Calculated properties

At the DFT-LDA level, trigonal InAl3PAs3(11-20) surface (P3m1, trigonal) (8.1 Å thin film) (remark: doubtful: it includes the strain energy of another functional's geometry) shows a surface energy of 0.74 J/m^2. According to MS0, tetragonal Ti2NbZn3(110) surface (P4/mmm, tetragonal) (7.9 Å thin film) (remark: doubtful: it includes the strain energy of another functional's geometry) has a surface energy of 1.98 J/m^2. According to vdW-DF-cx, hexagonal Ti4Co3(0001) surface (P63/m, hexagonal) (4.2 Å thin film) (remark: doubtful: it includes the strain energy of another functional's geometry) has a surface energy of 2.44 J/m^2. At the PET-OMAD-S (machine-learned potential) level, orthorhombic Ti2Ru(110) surface (Cmcm, orthorhombic) (8.9 Å thin film) shows a surface energy of 2.48 J/m^2. At the AM05 level, the (100) surface of MgMnPd6 (I4mm) (5.8 Å film) (remark: doubtful: it includes the strain energy of another functional's geometry) shows a surface energy of 1.80 J/m^2. At the BEEF-vdW level, monoclinic Nb2Co7(001) surface (C2/m, monoclinic) (17.5 Å thin film) (remark: doubtful: it includes the strain energy of another functional's geometry) shows a surface energy of 2.42 J/m^2. At the DFT (PBEsol) level, trigonal NiAuIn2(11-20) surface (P-3m1, trigonal) (4.2 Å thin film) shows a surface energy of 1.04 J/m^2. According to HSE06 hybrid DFT, tetragonal TaFe4Al3(110) surface (P4/mmm, tetragonal) (6.2 Å thin film) (remark: doubtful: it includes the strain energy of another functional's geometry) has a surface energy of 1.58 J/m^2. According to HSE06 hybrid DFT, tetragonal ordered Mg0.5Zn0.5Se(110) surface (I-42d, tetragonal) (6.2 Å thin film) has a surface energy of 0.45 J/m^2. According to HSE06 hybrid DFT, α-MoB(100) surface (6.2 Å thin film) (remark: doubtful: it includes the strain energy of another functional's geometry) has a surface energy of 4.02 J/m^2. At the r2SCAN meta-GGA level, tetragonal RhPt2Zn3(110) surface (P4/mmm, tetragonal) (10.7 Å thin film) shows a surface energy of 1.62 J/m^2. At the SCAN+rVV10 level, triclinic PdSeI2(010) surface (P-1, triclinic) (12.8 Å thin film) (remark: doubtful: it includes the strain energy of another functional's geometry) shows a surface energy of 0.53 J/m^2. According to r2SCAN+D3(BJ)-ATM, the (001) surface of Cs3H2F (Immm) (19.6 Å film) has a surface energy of 0.28 J/m^2. According to MACE-MPA-0 (machine-learned potential), the (101) surface of Z-phase TaCrN (P4/nmm) (11.1 Å film) has a surface energy of 2.68 J/m^2. According to DFT (PBEsol), monoclinic Cs2Cd2OSe2(010) surface (C2/m, monoclinic) (4.3 Å thin film) has a surface energy of 0.31 J/m^2. According to LAK, trigonal Pb2CdSe2Te(11-20) surface (P-3m1, trigonal) (8.6 Å thin film) (remark: doubtful: it includes the strain energy of another functional's geometry) has a surface energy of 0.14 J/m^2. At the DFT (PBEsol) level, orthorhombic LaCrS3(010) surface (Pnma, orthorhombic) (5.7 Å thin film) shows a surface energy of 1.04 J/m^2. According to HSE06 hybrid DFT, tetragonal TaSiP(100) surface (P4/nmm, tetragonal) (5.1 Å thin film) (remark: doubtful: it includes the strain energy of another functional's geometry) has a surface energy of 2.41 J/m^2. According to HSE06 hybrid DFT, monoclinic Ba3IrO6(010) surface (C2/m, monoclinic) (9.0 Å thin film) (remark: not the ground state; doubtful: it includes the strain energy of another functional's geometry) has a surface energy of 0.89 J/m^2. At the r2SCAN meta-GGA level, orthorhombic Au3Cu2In(010) surface (Cmmm, orthorhombic) (6.5 Å thin film) shows a surface energy of 0.75 J/m^2. According to WC, alpha′-Ag3In(311) surface (Pm-3m, cubic) (7.5 Å thin film) (remark: doubtful: it includes the strain energy of another functional's geometry) has a surface energy of 1.14 J/m^2. At the WC level, the (100) surface of PbS2 (Pnnm) (10.8 Å film) (remark: doubtful: it includes the strain energy of another functional's geometry) shows a surface energy of 0.38 J/m^2. At the r2SCAN+D3(BJ) level, monoclinic Ag2HgGeS3Te(010) surface (Cm, monoclinic) (12.0 Å thin film) shows a surface energy of 0.43 J/m^2. According to DFT-LDA, orthorhombic ordered Mg0.5Cd0.5S(110) surface (Pmc21, orthorhombic) (14.1 Å thin film) (remark: doubtful: it includes the strain energy of another functional's geometry) has a surface energy of 0.56 J/m^2. At the HSE06 hybrid DFT level, the (110) surface of Rh3NiGa2 (P4/mmm) (6.3 Å film) (remark: doubtful: it includes the strain energy of another functional's geometry) shows a surface energy of 1.63 J/m^2. At the HSE06 hybrid DFT level, tetragonal BaCaLa(100) surface (P4/nmm, tetragonal) (3.9 Å thin film) (remark: doubtful: it includes the strain energy of another functional's geometry) shows a surface energy of 0.47 J/m^2. At the SevenNet-l3i5+D3(BJ) (machine-learned potential) level, rhombohedral Ce2SeF4(10-11) surface (R-3m, rhombohedral) (3.5 Å thin film) shows a surface energy of 0.78 J/m^2. According to r2SCAN meta-GGA, monoclinic Sr3Au4Cu2(001) surface (C2/m, monoclinic) (8.4 Å thin film) has a surface energy of 0.63 J/m^2. According to r2SCAN meta-GGA, tetragonal HfTa4C5(001) surface (I4/m, tetragonal) (8.9 Å thin film) has a surface energy of 1.68 J/m^2. At the SCAN level, tetragonal Li2O(001) surface (P42/mnm, tetragonal) (13.8 Å thin film) (remark: doubtful: it includes the strain energy of another functional's geometry) shows a surface energy of 1.35 J/m^2. At the r2SCAN meta-GGA level, trigonal Ta2MoCo9(0001) surface (P-3m1, trigonal) (6.2 Å thin film) shows a surface energy of 2.60 J/m^2. At the DFT (PBEsol) level, rhombohedral Bi2S3(0001) surface (R-3c, rhombohedral) (12.4 Å thin film) shows a surface energy of 0.38 J/m^2.